{"compound": "Mg3ZnSi4N8", "space_group": "P1", "method": "PBE0", "computed band gap [eV]": 5.9}
{"compound": "SrRu2SnO6", "space_group": "No. 123", "system": "at 8 gigapascals", "method": "rSCAN", "computed band gap [eV]": 0.0}
{"compound": "Ruddlesden–Popper Li2SrNb2O7", "space_group": "No. 139", "method": "BLYP", "computed band gap [eV]": 1.6}
{"compound": "ordered Sc0.5Al0.5N", "space_group": "No. 59", "system": "fixed ScTiN2 cell", "method": "PW91", "computed band gap [eV]": 0.9}
{"compound": "cobalt chloride", "system": "ultrathin sheet, both in-plane lattice constants changed by +3.6%", "method": "DFT-r2SCAN", "computed band gap [eV]": 1.7}
{"compound": "K4SbTaO6", "space_group": "P3", "method": "DFT (LDA)", "computed band gap [eV]": 2.8}
{"compound": "hafnium disulfide", "system": "ultrathin sheet, both in-plane lattice constants changed by +3%", "method": "HSE06@PBE", "computed band gap [eV]": 2.6}
{"compound": "double perovskite LiSr2ReO6", "space_group": "No. 225", "system": "under uniaxial strain of +3% in the [111] direction, other dimensions fixed", "method": "PBE0", "computed band gap [eV]": 3.8}
{"compound": "ordered Zr0.5Ti0.5Se2", "space_group": "No. 10", "system": "+1% biaxial strain in (100), no Poisson relaxation", "method": "DFT (LDA)", "computed band gap [eV]": 0.0}
{"compound": "In2GaP3", "space_group": "No. 44", "system": "shear strain of +6.75% between the [010] and [001] directions", "method": "GW (G₀W₀@PBE)", "computed band gap [eV]": 1.2}
{"compound": "2H-silicon carbide", "system": "biaxially strained by +1.6% in the (10-10) plane", "method": "DFT-HSE06", "computed band gap [eV]": 3.1, "experimental value": "unstrained SiC (2H, P63mc): band gap = 3.3 eV (indirect)"}
{"compound": "TaMoAs2Cl2", "space_group": "No. 8", "system": "uniaxially strained by +1.2% along [001]", "method": "DFT (LDA)", "computed band gap [eV]": 0.0}
{"compound": "Hf2SSe2Te", "space_group": "No. 156", "system": "biaxially strained by -1.2% in the (0001) plane", "method": "DFT-PBEsol", "computed band gap [eV]": 0.0}
{"compound": "MgZnO2", "space_group": "Cm", "system": "Cm order with 56% unlike pairs", "method": "DFT-PBE", "computed band gap [eV]": 1.9, "experimental value": "Mg0.5Zn0.5O (alloy): band gap = 4.5 eV (film)"}
{"compound": "Na2ZnHfO4", "space_group": "No. 12", "system": "shear strain of +1.2% between the [010] and [100] directions", "method": "PBE0", "computed band gap [eV]": 5.4}
{"compound": "VNbCSi", "space_group": "No. 160", "system": "fixed TiNbCSi cell", "method": "DFT-PBE", "computed band gap [eV]": 0.0}
{"compound": "silver gallium oxide", "space_group": "No. 156", "method": "DFT-PBE", "computed band gap [eV]": 0.0, "experimental value": "AgGaO2 (β, cristobalite type): band gap = 2.18 eV"}
{"compound": "TaMo", "space_group": "No. 65", "system": "+1.6% biaxial strain in (001), no Poisson relaxation", "method": "optB88-vdW", "computed band gap [eV]": 0.0}
{"compound": "TaNb2CN2", "space_group": "No. 187", "method": "DFT-PBE", "computed band gap [eV]": 0.0}
{"compound": "CdPbS2", "space_group": "No. 59", "system": "fixed MgPbS2 cell", "method": "HSE06@PBE", "computed band gap [eV]": 1.1}
{"compound": "ZrSi2O6", "space_group": "C222", "system": "+3% biaxial strain in the (001) plane", "method": "DFT-PBEsol", "computed band gap [eV]": 4.8}
{"compound": "magnesium metastannate", "space_group": "No. 221", "method": "HSE06@PBE", "computed band gap [eV]": 2.4, "experimental value": "MgSnO3 (phase not stated): optical gap = 3.38 eV (film, direct allowed, spray-deposited from 1:1 Mg:Sn solution, annealed at 500 C, Tauc plot)"}
{"compound": "BaCuO2", "space_group": "Pmma", "method": "DFT-HSE06", "computed band gap [eV]": 0.0}
{"compound": "zirconium diselenide", "system": "ultrathin sheet", "method": "r2SCAN+rVV10", "computed band gap [eV]": 0.9}